First-principles data

With DFT (PBEsol), we obtain for sulfur-substituted Zn0.67Mg0.33O in the wurtzite structure at an anion-site concentration of 2.08% (stress-free, Zn32Mg16O47S SQS supercell, one configuration) (remark: not checked against measurements) a static dielectric constant perpendicular to c at fixed strain of 8.07 and a clamped static relative permittivity along the c axis of 9.14.
Calculations on the breaking of the Si-Ge bond in a cluster model of SiGe, SiH2(GeH3)-GeH3, on reaction with H3PO4 in the aqueous phase (3 more waters included explicitly, 1 mol dm⁻³ etchant, proceeds directly with no adduct) with r²SCAN-D4/SMD//B3LYP-D4 (remark: this method missed its lab check; in ωB97M-V/SMD it lies below a neighboring minimum, so is no barrier from that side) yield a Gibbs energy ΔG of transition state 2 (transfer of hydrogen) relative to the infinitely separated reactants at 25 °C of 91.8 kJ mol⁻¹.
Calculations on an In atom (bonded to 5 O at 2.08 to 2.18 Å; 2.6 Å from the defect's centre; 4.5 Å into the amorphous InGaZnO4 from the interface) at an O vacancy (charge 0; 5.2 Å into the amorphous InGaZnO4 from the interface) in a stack of amorphous InGaZnO4 capped with amorphous HfO2 with PBEsol ΔSCF on HSE06 geometries (remark: atoms' shifts narrowly missed their lab check; one small model of the interface) yield an In 3d core-level shift relative to the same atom in the defect-free structure of 0.23 eV, an initial-state contribution to the In 3d core-level shift relative to the same atom without the defect of 0.31 eV and a final-state relaxation contribution to the In 3d BE shift vs. the same atom with no defect of -0.08 eV.
With LC-ωPBE-D3(BJ)/SMD//B3LYP-D4, we obtain for aqueous-phase Ge–O bond scission by HF + H3O⁺ in the GeO2 model cluster GeCl(OH)2-OGeH3 (3 additional explicit water molecules, 1 M preassociated etchant, associative pathway) (remark: this method missed its lab check) a free energy of the pre-reaction complex with respect to the isolated reactants at 25 °C of 26.2 kJ mol⁻¹, a G_rel of the Ge–F bond-forming, H-transfer transition state TS1 (25 °C, zero at separated reactants) of 44.5 kJ mol⁻¹, a G_rel of the 1st intermediate (adduct, T = 25 °C, referenced to separated reactants) of 29.9 kJ mol⁻¹, a Gibbs free energy change from the separated reactants to the second intermediate, an adduct, at 25 °C of 5.0 kJ mol⁻¹, a Gibbs free energy of TS3 (Ge-O bond cleavage) relative to the separated reactants at 25 °C of 31.8 kJ mol⁻¹ and a relative free energy of the product complex (PC) at 25 °C, with the sum of the isolated reactants set to zero of 18.6 kJ mol⁻¹.
With r2SCAN meta-GGA, we obtain for monoclinic (P21/c) HfO2 with Ce on 6.25% of the cation sites (clamped to the polar phase's (111) plane at +3% biaxial strain, in its own lowest orientation, one quasi-random Hf30Ce2O64 cell) (remark: not checked against measurements) a minimum pseudocubic lattice parameter of 5.004 angstrom, a middle pseudocubic lattice parameter of 5.170 angstrom and a longest edge of the pseudocubic cell of 5.353 angstrom.
Calculations on the gas-phase reaction ReCp(CO)2(OH2) → ReCp(CO)2 + H2O with PBE0-D3(BJ) yield a Re-O internuclear distance to the outgoing ligand in the undissociated reactant of 2.247 angstrom, a summed Wiberg-Mayer bond order to the departing ligand of 0.30, a relaxed force constant of the dissociating bond of 107 N/m, a Bader charge of the leaving ligand in the reactant of 0.08 e and a ΔE_elec for dissociation into unrelaxed fragments of 111 kJ mol⁻¹.
Calculations on F on O's site in amorphous InGaZnO4 of low density (4.75 g/cm³) (at an O site originally bonded to Ga at 1.82 Å, In at 2.06 Å, In at 2.11 Å, Fermi level at the conduction band minimum, against ½F2 and ½O2) with DD-PBE0 (remark: a learned potential made the glass; not checked against measurements; one site in one model) yield an E^f (q = +1) of 0.03 eV.
Calculations on thermal ALD of Co on Co(0001) from Co(CO)3(NO), then NH3 (doses: 10 Pa for 2 s then 100 Pa for 10 s, with 5 s purges) with a mean-field microkinetic model on r²SCAN+rVV10//rev-vdW-DF2 (worse than guessing on published processes) (remark: this model missed its lab check; the model has no sink for the precursor's carbon, so any that stays limits growth; unlimited, CVD-like growth from an endless supply of gas, with solid Co3O4 favoured) yield a net Co deposition per ALD cycle at 200 °C of 9.0 atoms/nm², a net Co deposition per ALD cycle at 300 °C of 1500 atoms/nm² and a net Co deposition per ALD cycle at 400 °C of 76000 atoms/nm².
Calculations on a surface O atom (bonded to 2 Zr, and to Hf of the adsorbate; 0.1 Å above the adsorbate-free surface's top heavy atom) beside the adsorbed product of the step HfCl4 → HfCl3* + Cl* on clean m-ZrO2(-111) (θ = 0.75 nm⁻²) with r²SCAN+rVV10 (remark: the product may have lower forms) yield a shortest O–Zr bond length of 2.20 angstrom, an O-Zr bond length (max) of 2.23 angstrom and an O–Hf(ads) bond length of 1.97 angstrom.
Calculations on the (10-10)-oriented 180° wall in LiTaO3 (R3c) (the X wall) with DFT (PBEsol) yield a wall width 2ξ of a tanh profile of 2.2 angstrom.
With LAK on r²SCAN geometries, we obtain for a Zn atom (neighbours O at 1.95, 1.96 and 1.97 Å; nearest metal Zn at 2.84 Å; 2.08 Å from the defect) with the most spin in its sphere at an O vacancy (charge +1; the missing O was bonded to 4 Zn; nearest metals Zn at 1.9 Å, Zn at 2.1 Å, Zn at 2.3 Å, Zn at 3.1 Å and In at 3.5 Å) in amorphous indium gallium zinc oxide with an atomic ratio of In:Ga:Zn = 1:1:4 (remark: a learned potential made the glass; this form is never the stable one in HSE06) a s-channel spin population in the atom's projector augmented-wave sphere of 0.055 electrons, a p-projected spin density integrated over the atomic PAW sphere of 0.054 electrons and a d-orbital spin population in the atom's PAW sphere of -0.001 electrons.
With r2SCAN meta-GGA, we obtain for Cu migration by the vacancy mechanism in Re [P63/mmc] (on Re's site, paired with a vacancy of Re) (remark: this method missed its lab check on differences between solutes) an Ea for diffusion, equilibrium cv of 4.92 eV and an activation energy of diffusion at a fixed vacancy concentration of 1.67 eV.
With harmonic transition-state theory on RPBE//rev-vdW-DF2, we obtain for the reaction MoCp(NO)* → Mo(Cp)* + NO* on Mo(110) (remark: only an estimate, as no saddle converged) a log10 kf(200 °C) in s⁻¹ of 4.1, a log10 kf(300 °C) in s⁻¹ of 5.7, a log10 kf(400 °C) in s⁻¹ of 6.9 and a log10 kb (s⁻¹ per site, unit coverages) at 300 °C of 10.4.
With ωB97M-V//ωB97X-D3(BJ), we obtain for the dissociative (e,2e) reaction of gas-phase OsOCl3 leading to neutral OsOCl2 and the Cl⁺ ion (remark: not checked against measurements) a 0 K thermochemical threshold energy of 15.46 eV.
Calculations on bond cleavage in Mo(NH3)Br4* yielding Mo(NH2)Br4* and H* on the Mo/N-terminated (001) facet of β-phase Mo2N with optB88-vdW//rev-vdW-DF2 (remark: the same calculation in rev-vdW-DF2 missed its lab check) yield an ETS − EIS, with the adsorbed reactant as initial state of 1.27 eV.
With ωB97M-V/C-PCM//B3LYP-D4, we obtain for the aqueous cleavage of the Si-N bond of Si(NH2)3-N(CH3)SiH3 (a cluster model of SiCN) by water (helped by H3PO4) (3 further explicit waters, etchant at 1 mol/L, associative path) (remark: this method missed its lab check) a Gibbs energy of the eighth intermediate relative to the separated reactants (adduct, 25 °C) of -15.7 kJ/mol and a relative free energy of the product complex (PC) at 25 °C, with the sum of the isolated reactants set to zero of -66.1 kJ mol⁻¹.